Computed values

| compound | symmetry | system | functional | remark | result |
|---|---|---|---|---|---|
| Mg4AlSn | P4/mmm, tetragonal | - | PBEsol | - | D(E) averaged from about 0.4 eV below to about 0.4 eV above E_F 0.352 states/eV per atom |
| uranium dodecaboride (UB12) | Fm-3m, cubic | - | HISS | - | D(E) averaged from about 0.4 eV below to about 0.4 eV above E_F 0.162 states/eV per atom |
| ZrRh2Cu | Fm-3m, cubic | v_Cu (q = 0), 32 atoms/cell | r2SCAN | - | D(E) averaged from about 0.4 eV below to about 0.4 eV above E_F 0.641 states/eV per atom |
| Zr4SnC2Se | P-6m2, hexagonal | - | optB86b-vdW | doubtful | D(E) averaged from about 0.4 eV below to about 0.4 eV above E_F 0.301 states/eV per atom |
| Ti3MnRh2 | P4/mmm, tetragonal | - | HSE06 | - | D(E) averaged from about 0.4 eV below to about 0.4 eV above E_F 0.510 states/eV per atom |
| La2ZnAs4 | P-4m2, tetragonal | - | r²SCAN-L | - | D(E) averaged from about 0.4 eV below to about 0.4 eV above E_F 0.264 states/eV per atom |
| Sc2IrCrO8 | Cmmm, orthorhombic | - | LAK | - | D(E) averaged from about 0.4 eV below to about 0.4 eV above E_F 0.278 states/eV per atom; near-E_F spin polarization 67.72 %; maximum local spin moment 1.696 μB |
| Pt2Si | P31m | Zn substituting for Pt (11-fold site), 1 in 18 | HSE06 | - | D(E) averaged from about 0.4 eV below to about 0.4 eV above E_F 0.110 states/eV per atom |